Computed values

Cd4ZnSTe4 (R3m) | DFT (r2SCAN) | elastic Debye temperature: 179.5 K
NbV5 (Cmmm) | DFT-PBEsol | elastic Debye temperature: 313.5 K
CdZrN2 (I41/amd) | DFT-PBEsol | elastic Debye temperature: 475.5 K
CdMoIr2 (P4/mmm) | DFT-PBEsol | elastic Debye temperature: 357.5 K
RaMgAsH (P3m1) | DFT (r2SCAN) | elastic Debye temperature: 250.6 K
Rh6Pt (C2/m) | hybrid DFT (HSE06) | elastic Debye temperature: 465.9 K
TaRh3Co3Al (Amm2) | DFT-PBEsol | elastic Debye temperature: 429.7 K
VMnCoGe (P4mm) | DFT (r2SCAN) | elastic Debye temperature: 500.5 K
Mo2RhCo (P4/mmm) | DFT (r2SCAN) | elastic Debye temperature: 503.6 K
LaC2 (C2/m) | DFT-PBEsol | elastic Debye temperature: 317.7 K
In3B2As4Sb (Cm) | PET-MAD-S 1.6 (machine-learned potential) | elastic Debye temperature: 307.2 K
Ta2Nb2Ir5 (Immm) | DFT (r2SCAN) | elastic Debye temperature: 362.1 K
HgCoS2 (R-3m) | DFT (r2SCAN) | elastic Debye temperature: 213.8 K
GaNbO4 (P2/c) | DFT (r2SCAN) | elastic Debye temperature: 571.4 K
CdGaPSe (R3m) | DFT (r2SCAN) | elastic Debye temperature: 288.9 K
La4SbP2S (P2/m) | DFT (r2SCAN) | elastic Debye temperature: 297.7 K
ReNiSn (F-43m) | DFT-PBEsol | elastic Debye temperature: 272.8 K
wurtzite InP (P63mc) | DFT-PBEsol | elastic Debye temperature: 292.4 K; vs measured: InP (zincblende, F-43m): Debye temperature 321 K (300 K)
LiAgGa2Se4 (I-4) | DFT (r2SCAN) | elastic Debye temperature: 227.4 K
Si7GeSn6 (Imm2) | MACE-MPA-0 (machine-learned potential) | elastic Debye temperature: 262.5 K
MnCo2Ni (P4/mmm) | DFT-PBEsol (remark: not the ground state; doubtful) | elastic Debye temperature: 609.2 K
SrPdAs (P-6m2), on the lattice of BaPdAs | DFT (r2SCAN) | elastic Debye temperature: 227.8 K
K2SiBr6 (I4/m) | DFT-PBEsol | elastic Debye temperature: 125.4 K
NiAs-type SnAu | DFT (r2SCAN) | elastic Debye temperature: 167.8 K